Simulation summary

intermetallic TaCu2 (space group No. 191), (11-20) surface plane, 10.5 Å thick | r2SCAN+SOC | surface energy: 2.42 J/m2
radium fluoride (RaF2) (space group No. 225), (3 1 1) surface plane, 9.5 Å thick | mBEEF (remark: doubtful: it includes the strain energy of another functional's geometry) | surface energy: 0.69 J/m2
K3Cl2I (space group P-3m1), (11-20) surface, 9.2 Å film | DFT-PBEsol | surface energy: 0.22 J/m2
europium platinum germanide (EuPtGe3) (space group No. 107), (1 0 0) surface plane, 6.7 Å thick | SevenNet-l3i5 (machine-learned potential) | surface energy: 0.62 J/m2
magnesium lanthanum vanadium oxide (MgLa2VO6) (space group No. 148), (11-20) surface plane, 8.3 Å thick | DFT-HSE06 | surface energy: 1.02 J/m2
MgPd3Au3 (space group P63/m), (0001) surface, 9.3 Å film | EAM (force field) | surface energy: 1.02 J/m2
Ga5N2As2Sb (space group No. 160), (11-20) surface plane, 5.6 Å thick | MACE-MPA-0 (machine-learned potential) | surface energy: 0.27 J/m2
intermetallic Nb2Ir2In (space group No. 127), (1 0 0) surface plane, 3.8 Å thick | DFT (LDA) (remark: doubtful: it includes the strain energy of another functional's geometry) | surface energy: 2.29 J/m2
intermetallic Ag3Al (space group No. 15), (0 0 1) surface plane, 7.0 Å thick | DFT (LDA) (remark: doubtful: it includes the strain energy of another functional's geometry) | surface energy: 1.14 J/m2
Cd5S3Te2 (space group No. 44), (1 0 0) surface plane, 4.3 Å thick | DFT (LDA) (remark: doubtful: it includes the strain energy of another functional's geometry) | surface energy: 0.35 J/m2
yttrium indium oxide (Y6In3O2) (space group No. 139), (1 0 1) surface plane, 4.6 Å thick | MS1 (remark: doubtful: it includes the strain energy of another functional's geometry) | surface energy: 0.95 J/m2
Mo2P3As (space group No. 8), (0 1 0) surface plane, 4.7 Å thick | DFT (LDA) (remark: doubtful: it includes the strain energy of another functional's geometry) | surface energy: 2.46 J/m2